Calculated properties

Q: What does r2SCAN give for wurtzite-stannite Cu2CdSiSe4?
A: The electron DOS mass is 0.12 m₀, the effective electron mass mn* in the direction of lowest mass is 0.12 m₀, the heaviest principal electron mass is 0.14 m₀, the energy separation to the next conduction band at the CBM is 0.80 eV, the valence-band DOS effective mass is 1.05 m₀ and the lowest hole effective mass in any crystal direction is 0.40 m₀.

Q: What does r2SCAN, of the electrons alone, at long wavelengths give for Sc5Al3O12 (Ia-3d)?
A: The optical refractive index is 2.003 and the birefringence Δn is 0.000.

Task: estimate the r2SCAN result for BaAu2H (No. 187).
Answer: computed Eg 0.00 eV

Q: What does r2SCAN+rVV10 give for CuScO3 (No. 194)?
A: The density is 4.87 g cm⁻³, the energy relative to the most stable decomposition products is 164 meV per atom, the cohesive energy is 5.51 eV/atom and the density of states at the Fermi level is 0.44 per eV per atom.

Q: What does r2SCAN give for BaMg4B5 (No. 123)?
A: The integrated solar absorptance A_sol of an optically flat surface is 24 %, the localized surface plasmon resonance quality factor −ε1/ε2 at 800 nm is 0.60, the 800 nm reflectivity is 79 %, the daylight transmittance at a film thickness of 10 nm is 51 %, the absolute reflectance anisotropy between polarizations at 800 nm is 21 points and the Ep,mid/Ep,max of the three principal plasma energies is 1.

Task: estimate the phonons alone in r2SCAN, at 300 K result for RhPdBe2 (Fm-3m).
Answer: electron mean free path λ (300 K) 29.2 nm

Q: What does an optimally tuned hybrid (PBE-based, with a spin-orbit correction) give for BaBeAlI7 (No. 1)?
A: The offset of the lowest direct gap above the band gap, calculated with the optimally tuned hybrid is 0.15 eV.

Q: What does r2SCAN give for LuTl3 (No. 221)?
A: The total magnetic moment per atom is 0.00 μ_B/atom.